Simulation summary

At the HISS level, the (010) face of Zr3Ti2TaN6 in C2/m, monoclinic (14.0 Å thick film) shows a N(E) within ~0.2 eV of EF of 0.312 states/eV per atom.
At the HISS level, the (001) face of ZrPdSb in Pnma, orthorhombic (4.0 Å thick film) shows a N(E) within ~0.2 eV of EF of 0.481 states/eV per atom.
At the SG4 level, a film with its surfaces parallel to the (10-10) planes of MgAl2B6 (film thickness ca. 14 Å, Miller–Bravais indices {11-20} in the underlying hexagonal lattice) shows a N(E) within ~0.2 eV of EF of 0.155 states/eV per atom.
At the DFT (PBEsol) level, the (100) face of Co2Cu5 in C2/m, monoclinic (8.2 Å thick film) shows a N(E) within ~0.2 eV of EF of 0.773 states/eV per atom, a degree of spin polarisation around EF of -56.08 % and a largest on-site spin moment of 1.673 μB.
At the r²SCAN+D3(BJ) level, the (001) face of La5Ga2 in C2/c, monoclinic (8.7 Å thick film) shows a N(E) within ~0.2 eV of EF of 1.160 states/eV per atom.
According to HSE06+D3(BJ), an atomically thin sheet of Ta2NiS4 in P-3m1, trigonal (1-layer slab) has a N(E) within ~0.2 eV of EF of 0.186 states/eV per atom, a degree of spin polarisation around EF of -27.83 % and a largest on-site spin moment of 1.253 μB.
According to HLE17, La2Pd2Cu in Immm has a N(E) within ~0.2 eV of EF of 1.512 states/eV per atom.
At the DFT (PBEsol) level, the (110) surface of NbMo in Pm-3m (11.3 Å film) shows a N(E) within ~0.2 eV of EF of 0.833 states/eV per atom.
At the DFT (PBEsol) level, the (10-10) face of Sc3RuGa2Al3 in P-62m, hexagonal (22.9 Å thick film) shows a N(E) within ~0.2 eV of EF of 0.644 states/eV per atom.
At the SOGGA level, the (101) surface of Sc2Sb in P4/nmm (14.7 Å film) shows a N(E) within ~0.2 eV of EF of 1.280 states/eV per atom.
According to r²SCAN+rVV10, the (10-10) face of ReB2-type RuB2 (10.0 Å thick film) (remark: doubtful) has a N(E) within ~0.2 eV of EF of 0.346 states/eV per atom.
At the HSE06 hybrid DFT level, the (110) face of Ti4RhAg in P4/mmm, tetragonal (8.5 Å thick film) shows a N(E) within ~0.2 eV of EF of 0.657 states/eV per atom.
At the HSE06 hybrid DFT level, the (10-10) face of TiRhP in P-62m, hexagonal (21.5 Å thick film) shows a N(E) within ~0.2 eV of EF of 0.404 states/eV per atom.
According to r2SCAN meta-GGA, the (110) face of AuCu2 in I4/mmm, tetragonal (8.6 Å thick film) has a N(E) within ~0.2 eV of EF of 0.289 states/eV per atom.
According to r2SCAN meta-GGA, the (110) surface of SrCd2 in Imma (6.4 Å film) has a N(E) within ~0.2 eV of EF of 0.649 states/eV per atom.
According to DFT-LDA, the (001) surface of HfCrP in Pnma (14.9 Å film) has a N(E) within ~0.2 eV of EF of 0.849 states/eV per atom, a degree of spin polarisation around EF of 21.68 % and a largest on-site spin moment of 0.681 μB.